When the gas-phase dissociative ionization e⁻ + HfH2Cl2 → HfH2Cl⁺ + Cl + 2 e⁻ is calculated with r²SCAN-D4//ωB97X-D3(BJ) (remark: not checked against measurements), the thermochemical reaction threshold ΔE(0 K) is 13.00 eV.

When electron-impact cracking of SnCl2(AsH3) gas to SnCl(AsH3)⁺ + Cl + 2e⁻ is calculated with B2GP-PLYP-D3(BJ)//ωB97X-D3(BJ) (remark: not checked against measurements), the thermochemical reaction threshold ΔE(0 K) is 10.32 eV.

We ran r²SCAN-D4//ωB97X-D3(BJ) on the gas-phase ion-pair formation e⁻ + CF3CHFCF3 → i-C3F7⁺ + H⁻ + e⁻ (parent molecule: 1,1,1,2,3,3,3-heptafluoropropane) (remark: not checked against measurements) and found that its thermochemical reaction threshold ΔE(0 K) is 13.42 eV.

We ran r²SCAN-D4//ωB97X-D3(BJ) on the gas-phase dissociative ionization e⁻ + MoO2(acac)2 → MoO2(acac)⁺ + acac + 2 e⁻ (acac: acetylacetonato) (remark: not checked against measurements) and found that its thermochemical reaction threshold ΔE(0 K) is 10.25 eV.

We ran B2GP-PLYP-D3(BJ)//ωB97X-D3(BJ) on the gas-phase EI fragmentation pathway CFClBrI + e⁻ → CFClBr + I⁺ + 2e⁻ (remark: this method's mean absolute error is over its lab check's limit) and found that its thermochemical reaction threshold ΔE(0 K) is 12.10 eV.

We ran ωB97M-V//ωB97X-D3(BJ) on the gas-phase ion-pair formation e⁻ + Si(nBu)Cl3 → SiCl3⁻ + nBu⁺ (rearranged) + e⁻ (remark: not checked against measurements) and found that its thermochemical reaction threshold ΔE(0 K) is 7.90 eV.

We ran CCSD(T)//ωB97X-D3(BJ) on the gas-phase dissociative ionization e⁻ + SiHMe → SiH⁺ + CH3 + 2 e⁻ (remark: not checked against measurements) and found that its thermochemical reaction threshold ΔE(0 K) is 11.02 eV.

When the gas-phase dissociative electron attachment e⁻ + Ta(tBu)Cl4 → Ta(tBu)Cl3 + Cl⁻ is calculated with r²SCAN-D4//ωB97X-D3(BJ) (remark: not checked against measurements), the thermochemical reaction threshold ΔE(0 K) is 0.28 eV.

When the gas-phase dissociative electron attachment e⁻ + Ir(Me-amd)(CO)2 → Ir(CO)2 + Me-amd⁻ (Me-amd: N,N'-dimethylacetamidinato) is calculated with B2GP-PLYP-D3(BJ)//ωB97X-D3(BJ) (remark: not checked against measurements), the thermochemical reaction threshold ΔE(0 K) is 2.90 eV.

We ran B2GP-PLYP-D3(BJ)//ωB97X-D3(BJ) on the F⁻ + WH2F⁺ ion-pair channel of gas-phase WH2F2 under electron impact (remark: not checked against measurements; a ground state's spin is unsure) and found that its thermochemical reaction threshold ΔE(0 K) is 10.94 eV.

We ran ωB97M-V//ωB97X-D3(BJ) on electron-impact cracking of SeOF3 gas to SeF3⁺ + O + 2e⁻ (remark: not checked against measurements) and found that its thermochemical reaction threshold ΔE(0 K) is 11.36 eV.

When the gas-phase dissociative ionization e⁻ + SnMe3(OSiH3) → SnMe3⁺ + SiH3O + 2 e⁻ is calculated with B2GP-PLYP-D3(BJ)//ωB97X-D3(BJ) (remark: not checked against measurements), the thermochemical reaction threshold ΔE(0 K) is 10.76 eV.

We ran r²SCAN-D4//ωB97X-D3(BJ) on the gas-phase EI fragmentation pathway CuF(NH2) + e⁻ → Cu(NH2) + F⁺ + 2e⁻ (remark: not checked against measurements; the double hybrid and the other functionals disagree) and found that its thermochemical reaction threshold ΔE(0 K) is 22.23 eV.

We ran CCSD(T)//ωB97X-D3(BJ) on the HSO2⁺ (rearranged) + H + 2e⁻ channel in the electron ionization of gas-phase SO2H2 (remark: not checked against measurements) and found that its thermochemical reaction threshold ΔE(0 K) is 10.87 eV.

We ran B2GP-PLYP-D3(BJ)//ωB97X-D3(BJ) on the gas-phase dissociative electron attachment e⁻ + Si(nBu)F3 → Si(nBu)F2 + F⁻ (remark: not checked against measurements) and found that its thermochemical reaction threshold ΔE(0 K) is 3.64 eV.

We ran B2GP-PLYP-D3(BJ)//ωB97X-D3(BJ) on the gas-phase dissociative ionization e⁻ + GaMe2(StBu) → GaMe(StBu)⁺ + CH3 + 2 e⁻ (remark: not checked against measurements) and found that its thermochemical reaction threshold ΔE(0 K) is 9.13 eV.

We ran ωB97M-V//ωB97X-D3(BJ) on the gas-phase dissociative electron attachment e⁻ + MgCp(SH) → Mg(SH)⁻ + Cp (remark: not checked against measurements) and found that its thermochemical reaction threshold ΔE(0 K) is 2.15 eV.

When the gas-phase dissociative electron attachment e⁻ + SiCl2(NCMe) → SiCl2⁻ + MeCN (NCMe: acetonitrile) is calculated with ωB97M-V//ωB97X-D3(BJ) (remark: not checked against measurements), the thermochemical reaction threshold ΔE(0 K) is -0.67 eV.

When the reaction Sn(OAc)(g) + e⁻ → Sn⁻(g) + OAc(g) is calculated with ωB97M-V//ωB97X-D3(BJ) (remark: not checked against measurements), the thermochemical reaction threshold ΔE(0 K) is 2.99 eV.

When the gas-phase dissociative ionization e⁻ + Nb(NEt2)2 → Nb(NEt2)⁺ (rearranged) + NEt2 + 2 e⁻ is calculated with B2GP-PLYP-D3(BJ)//ωB97X-D3(BJ) (remark: not checked against measurements), the thermochemical reaction threshold ΔE(0 K) is 9.42 eV.

We ran CCSD(T)//ωB97X-D3(BJ) on the gas-phase dissociative electron attachment e⁻ + MoOCl4 → MoCl4 + O⁻ (remark: not checked against measurements; some of this molecule's thresholds have a large triples correction) and found that its thermochemical reaction threshold ΔE(0 K) is 3.44 eV.

We ran B2GP-PLYP-D3(BJ)//ωB97X-D3(BJ) on the gas-phase dissociative electron attachment e⁻ + AlH(OSiMe3) → AlH⁻ + OSiMe3 (remark: not checked against measurements) and found that its thermochemical reaction threshold ΔE(0 K) is 4.29 eV.

We ran r²SCAN-D4//ωB97X-D3(BJ) on the gas-phase dissociative electron attachment e⁻ + SnH3(NH2) → SnH2(NH2) + H⁻ (remark: not checked against measurements) and found that its thermochemical reaction threshold ΔE(0 K) is 2.24 eV.

We ran PBE0-D3(BJ)//ωB97X-D3(BJ) on the gas-phase dissociative ionization e⁻ + Zr(OMe)4(CO) → Zr(OMe)3(CO)⁺ + OCH3 + 2 e⁻ (remark: not checked against measurements) and found that its thermochemical reaction threshold ΔE(0 K) is 9.66 eV.